Simulation summary

formula, space group, case, theory, remark, result, lab value
zinc blende indium(III) phosphide, -, "point defect Ta_{In}, defect conc. 1E20/cm³, zero charge, 2 unpaired e⁻", HSE06 (partly with r²SCAN force constants) + T-matrix and Boltzmann transport, "the same calculation in r2SCAN missed its lab check; leaves out scattering by the defect's spin or reorientation; from a small supercell, whose images affect the defect strongly", mode-averaged phonon scattering rate at 0.5 THz due solely to defect-induced mass disorder 0.016 ns⁻¹; mode-averaged phonon scattering rate at 1 THz due solely to defect-induced mass disorder 0.45 ns⁻¹; mode-averaged phonon scattering rate at 1.5 THz due solely to defect-induced mass disorder 8.9 ns⁻¹; mode-averaged phonon scattering rate at 2 THz due solely to defect-induced mass disorder 24 ns⁻¹; mode-averaged phonon scattering rate at 3 THz due solely to defect-induced mass disorder 12 ns⁻¹, -
amorphous HfO2 with 6.7×10¹⁴ OH/cm², -, "reaction [C6H6N]* + HfCp2Me2 → Me* + [C6H6N]Hf(C5H5)2Me (HfCp2Me2 = bis(cyclopentadienyl)dimethylhafnium) at a full inhibitor layer of aniline (bound by aniline + OH* → C6H6N* + H2O; 4.2 per nm²), 1.19 nm² periodic slab, gas held at 10 Pa", transition-state theory on rev-vdW-DF2//r²SCAN+rVV10, not checked against measurements; one patch of a glass that a learned potential made; with estimated vibrations, "log10(net TOF / s⁻¹) at 150 °C, without competing reactions -26.5; log10(net TOF / s⁻¹) at 250 °C, without competing reactions -21.9; log10(net TOF / s⁻¹) at 350 °C, without competing reactions -18.8", -
polar Pca2₁ phase of Hf0.5Zr0.5O2 with 12.5 cat.% Y and 12.5 cat.% Nb, -, "stress-free, single Hf12Zr12Y4Nb4O64 special quasirandom structure, collective polarization reversal through the Pbcm intermediate with oxygen crossing the cation planes", r²SCAN+rVV10, -, volume per cation site (TS) 33.16 Å³; calculated band gap (at the transition state) 3.48 eV, -
gas-phase reaction Ga(CH3)3 + N2H4 → Ga(NH2NH)(CH3)2 + CH4, -, -, ωB97M-V//ωB97X-D3(BJ), this method missed its lab check on activation energies, "ΔH‡ (298 K, singlet path, vs. separated reactants) 63.1 kJ/mol", -
zinc-blende GaAs, F-43m, "Cr on Ga's site, net spin 3 μB at charge 0 and 4 μB at charge -1", HISS, this method missed its lab check, transition level ε(0/-) measured from the VBM 0.53 eV; transition level ε(0/-) measured down from the CBM 1.19 eV, "GaAs (F-43m): defect level above the valence band = 0.79 eV (for Cr, deep acceptor), defect level below the conduction band = 0.63 eV (for Cr, acceptor)"
3C-SiC, F-43m, Pt on C's site, r²SCAN with HSE06 band edges, "spin-orbit coupling matters here, and is left out; less sure for a partly filled d or f shell; a charge may not be stable", transition level ε(2+/+) measured from the VBM 1.89 eV; transition level ε(2+/+) measured down from the CBM 0.33 eV; transition level ε(+/0) measured from the VBM 2.13 eV; transition level ε(+/0) measured down from the CBM 0.09 eV, -
TiO2 in the rutile structure with Ce occupying 2 of the Ti sites in 8 formula units, -, "one quasi-random cell, stress-free, space group P1, the ideal rutile cell's axes a ≤ b, single domain at 0 K and fixed strain", DFT (PBEsol), "the same calculation in r2SCAN+rVV10 missed its lab check; the rutile cell is partly reconstructed; the cell is polar, so this may be a frozen ferroelectric's response; undoped rutile TiO2 comes out much too soft", effective k value along a over ±1 MV/cm 71.4; ΔP_a at E = 1 MV/cm (stiffer polarity) 6.02 μC cm⁻²; ESD at 1 MV/cm along a (stiffer bias polarity) 2.97 J/cm³; electric-field-induced polarisation at 1 MV/cm along the softer of the ±a directions 6.44 μC cm⁻²; stored energy density at 1 MV/cm along a (softer field polarity) 3.25 J/cm³, -
elementary step SiH3OC(CH3)(CHC(CH3)(O))(ads) → acac(ads) + SiH3(ads) on the Cu(111) surface, -, acac: acetylacetonate, r²SCAN+rVV10//rev-vdW-DF2, the same calculation in rev-vdW-DF2 missed its lab check; it probably has a faster way to split, transition-state energy referenced to the vapour-phase reactant -0.76 eV, -
(101) surface of α-cristobalite SiO2 with 4.9 Si–H bonds per nm², -, "reaction aniline → NHPh* + H* (by N-H scission, opening one of the surface's Si-O bonds), in-plane cell area 1.63 nm²", r²SCAN+rVV10, -, product-state length of the newly formed H–O bond 0.96 Å; product-state length of the newly formed N–Si bond 1.72 Å, -
a-InGaZnO4 with OH coverage of 6.9 nm⁻², -, "surface Ga atom (bonded to 4 O, and to N of the adsorbate; 0.8 Å below the adsorbate-free surface's top heavy atom; one of 2 alike) beside intact adsorbed ZrCp(NMe2)3, surface coverage 0.86 nm⁻²", PBEsol ΔSCF on r²SCAN+rVV10 geometries, "its lab check passed, but had no case like this; one small patch, and a learned potential made the glass; the surface is metastable, as it has a lower form; at best metastable, as a reacted form is lower", ΔBE(Ga 2p3/2) vs. the substrate peak 0.23 eV, -
HF-induced Si–O bond scission in Si(CH3)(OH)2–OSiH3 (low-k OSG cluster model) in water, -, "3 additional explicit water molecules, 1 M etchant, associative mechanism", ωB97M-V/SMD//B3LYP-D4, this method missed its lab check, electronic energy of the product complex relative to the isolated reactants -49.4 kJ/mol, -
bare a-Al2O3, -, "surface O atom (bonded to 2 Al, and to Hf of the adsorbate; 0.2 Å above the adsorbate-free surface's top heavy atom; one of 2 alike) beside intact adsorbed HfCl4, surface coverage 0.90 nm⁻²", PBEsol ΔSCF on r²SCAN+rVV10 geometries, "its lab check passed, but had no case like this; one small patch, and a learned potential made the glass; at best metastable, as a reacted form is lower", O 1s core-electron binding energy (CEBE) from the adsorbate-free substrate's vacuum level on a scale anchored to one measured line 536.82 eV; ΔBE(O 1s) vs. the substrate peak -0.07 eV, -
reaction Ta(OH)4(g) + e⁻ → Ta(OH)3⁺(g) + OH⁻(g) + e⁻, -, -, PBE0-D3(BJ)//ωB97X-D3(BJ), not checked against measurements, thermochemical onset at 0 K 9.05 eV, -
the gas-phase ion-pair formation e⁻ + TaF2(NH2) → TaF2⁺ + NH2⁻ + e⁻, -, -, PBE0-D3(BJ)//ωB97X-D3(BJ), not checked against measurements, thermochemical onset at 0 K 11.88 eV, -
clean Ru(0001), -, "reaction Hf(NMe2)4 → C8H23HfN4* + H* (by C-H scission; Hf(NMe2)4 = tetrakis(dimethylamido)hafnium) at a full inhibitor layer of 1-hexyne (bound by BuCCH → C6H9* + ½ H2; 6.3 per nm²), 1.57 nm² periodic slab, gas held at 10 Pa", transition-state theory on r²SCAN+rVV10, "not checked against measurements; a surface atom is drawn up, over an unknown barrier; from a constrained structure, not a true saddle; with estimated vibrations", "Arrhenius activation energy at 250 °C, relative to the adsorbed state 6.30 eV; log10 of the first-order pre-exponential factor for reaction of the adsorbed species in s⁻¹ at 250 °C 8.6; common logarithm of the forward reaction rate coefficient (per second, from the adsorbed state) at 250 °C -52.1; log10 of the reaction probability per surface collision at 250 °C -66.1", -
"gallium zinc oxide (amorphous, 5 Ga per 1 Zn)", -, "O atom (neighbours Ga at 1.89 Å (which has 5 O), Ga at 1.89 Å (4 O), Ga at 1.92 Å (3 O); 2.62 Å from the defect) at an O vacancy holding one H (charge 0; as H on metal; the missing O was bonded to 3 Ga; nearest metals Ga at 1.3 Å, Ga at 1.7 Å, Ga at 2.8 Å, Ga at 3.3 Å and Ga at 3.5 Å)", HSE06 on r²SCAN geometries, not checked against measurements; a learned potential made the glass; this form is never the stable one in HSE06, contact hyperfine parameter for O-17 -44.9 MHz; oxygen-17 principal hyperfine parameter A of smallest magnitude -35.5 MHz; intermediate-magnitude principal value of the ¹⁷O hyperfine tensor -35.8 MHz; largest-magnitude principal value of the ¹⁷O hyperfine tensor -63.3 MHz, -
amorphous Ga-Zn oxide (Ga:Zn = 1:1), -, "Zn atom (neighbours O at 1.95, 1.97, 2.00 and 2.04 Å; nearest metal Ga at 2.97 Å; 2.4 Å from the defect) at an O vacancy holding one H (charge 0; as H on metal; the missing O was bonded to 2 Ga and 1 Zn; nearest metals Zn at 1.8 Å, Ga at 1.9 Å, Zn at 2.5 Å, Ga at 2.8 Å and Ga at 3.3 Å)", HSE06 on r²SCAN geometries, a learned potential made the glass; this form is never the stable one in HSE06, atomic s spin population ρ_s in the PAW sphere 0.003 electrons; atomic p spin population (PAW sphere) 0.002 electrons; on-site d spin population (PAW sphere) 0.001 electrons, -
"MoBr* + * → Mo* + Br* on Si-terminated tetragonal MoSi2(112), with * a surface site", -, -, rev-vdW-DF2, this method puts whole depositions too far uphill, reaction energy for separately adsorbed reactants and products 0.69 eV, -
cubic LiIrIn2 intermetallic, Fm-3m, -, hybrid DFT (HSE06), not checked against measurements, "total Fermi surface area, summed over both spins 31.4 Å⁻²; average Fermi velocity 11.3 ×10⁵ m/s; N(E_F) 0.305 states/(eV atom)", -
bare TiN(100) surface, -, "tricarbonyl(trimethylenemethane)ruthenium adsorbed on a full inhibitor layer of pyridine (bound by pyridine → C5H4N* + ½ H2; 4.5 per nm²), less one molecule per cell,, in-plane cell area 1.78 nm²", r²SCAN+rVV10, not checked against measurements, energy change on adsorption of the intact molecule (negative if bound) -0.48 eV, -
amorphous In-Ga-Zn-O (In:Ga:Zn = 1:2:1), -, "Zn atom (bonded to 4 O; 3.92 Å from the defect) at an O vacancy (charge +2; the missing O was bonded to 1 In and 2 Ga; nearest metals Ga at 2.1 Å, In at 2.4 Å, Ga at 2.5 Å, Ga at 3.2 Å and Ga at 3.4 Å)", DFT (r2SCAN), "not checked against measurements; a learned potential made the glass; without the cell's charged background, about 0.2 eV higher per unit of positive charge; with the core hole its sign may differ", "initial-state Zn 1s core-level binding energy shift relative to the Zn average in the defect-free film 0.47 eV; ΔE_B(Zn 1s, initial state) with respect to the same site in the defect-free cell 0.02 eV", -
a shorted capacitor of wurtzite Al0.67Sc0.33N (0001) between Pt(111) electrodes, -, "8 cation planes thick, ordered alloy with zigzag chains of the rarer cation, fcc Pt strained to fit the film, abrupt single-domain model, with 1/3 H added for each outermost cation at its top interface, polarized away from the top interface", LDA on r²SCAN+rVV10 geometries, the same calculation in HSE06 missed its lab check, electron barrier Φ_e at the interface with negative bound polarization charge 1.68 eV; electron barrier Φ_e at the interface with positive bound polarization charge 1.80 eV; p-type SBH (polarization away from the interface) 1.14 eV; hole Schottky barrier height with polarization pointing toward the interface 1.02 eV, -
gas-phase dissociative attachment (e + P(CF3)2 → CF3⁻ + P(CF3)), -, -, PBE0-D3(BJ)//ωB97X-D3(BJ), not checked against measurements, thermochemical onset at 0 K 1.17 eV, -
cubic ruthenium aluminide (RuAl), Pm-3m, point defect Sn_{Al}, LAK + defect scattering theory, not checked against measurements, residual resistivity per atomic percent in the dilute limit 0.242 μΩ cm per at.%, -